| crystal | system | functional | remark | infrared intensity (per cell, field normal to the surface) [km/mol] |
|---|---|---|---|---|
| α-cristobalite SiO2(101) with 4.9 single silanols per nm² | band of the bend of CH bonded to two C and Ru (mixed with the C-C stretch of CH bonded to two C and Ru; the 3rd highest in wavenumber of 5 such; 2 modes per cell) at the reacting site before the step O-Ru(C5H5)* + HCOOH → O-Ru(O2CH)* + CpH (earlier: RuCp2 binds at O-H and loses Cp as CpH), 1.6 nm² cell | PBEsol | not checked against measurements | 5.3 |